Simulation summary

Calculations on an antiparallel bilayer of PtSe2 on GaSe midway between AbbA BaC and AbbA CbA stacking (sites lettered from the bottom, anions in capitals, strained to a common lattice) with r²SCAN+rVV10 (remark: not checked against measurements) yield a relative stacking energy (AbbA BaC set to zero) of 16.21 meV per unit cell, a van der Waals gap (distance between facing atomic planes) of 3.314 Å and a dipole potential step (upper vacuum relative to lower vacuum) of -135.8 mV.